First-principles data

| formula | space group | method | result |
|---|---|---|---|
| 3R-calcium digermanide | R-3m | r2SCAN | vF (rms) 4.57 10⁵ m/s; ωp,a 1.62 eV; Drude plasma frequency for E ∥ b 1.62 eV; plasma frequency along the c axis 2.30 eV |
| Hf₃InN₂ | P-6m2 | r2SCAN | vF (rms) 3.69 10⁵ m/s; ωp,a 3.37 eV; Drude plasma frequency for E ∥ b 3.37 eV; plasma frequency along the c axis 3.01 eV |
| Y₂Si₃ | Imm2 | r2SCAN | vF (rms) 4.47 10⁵ m/s; ωp,a 2.55 eV; Drude plasma frequency for E ∥ b 2.91 eV; plasma frequency along the c axis 1.88 eV |
| ZrTi3N4 | Cmmm | r2SCAN | vF (rms) 6.94 10⁵ m/s; ωp,a 7.14 eV; Drude plasma frequency for E ∥ b 7.14 eV; plasma frequency along the c axis 7.01 eV |
| Y₃As₂Te | P-3m1 | r2SCAN | vF (rms) 7.05 10⁵ m/s; ωp,a 3.90 eV; Drude plasma frequency for E ∥ b 3.90 eV; plasma frequency along the c axis 2.07 eV |
| Ga₃Zr₂ | Fdd2 | r2SCAN | vF (rms) 4.08 10⁵ m/s; ωp,a 3.08 eV; Drude plasma frequency for E ∥ b 2.58 eV; plasma frequency along the c axis 4.09 eV |
| AlCo₃Sc₂ | R-3m | r2SCAN | vF (rms) 2.66 10⁵ m/s |
| GaTi₂Si₃ | Amm2 | r2SCAN | vF (rms) 4.59 10⁵ m/s; ωp,a 3.00 eV; Drude plasma frequency for E ∥ b 4.52 eV; plasma frequency along the c axis 2.70 eV |
| AlNb₂C MAX phase | P6₃/mmc | r2SCAN | vF (rms) 5.71 10⁵ m/s; ωp,a 5.57 eV; Drude plasma frequency for E ∥ b 5.57 eV; plasma frequency along the c axis 2.43 eV |
| HfSc₃N₄ | Cmmm | r2SCAN | vF (rms) 9.02 10⁵ m/s; ωp,a 5.29 eV; Drude plasma frequency for E ∥ b 5.08 eV; plasma frequency along the c axis 5.33 eV |
| Ta₄GaTe₄Se₄ | F-43m | r2SCAN | vF (rms) 0.69 10⁵ m/s; ωp,a 0.55 eV; Drude plasma frequency for E ∥ b 0.55 eV; plasma frequency along the c axis 0.55 eV |
| Ti₂Si | I4/mmm | r2SCAN | vF (rms) 3.74 10⁵ m/s; ωp,a 3.15 eV; Drude plasma frequency for E ∥ b 3.15 eV; plasma frequency along the c axis 3.38 eV |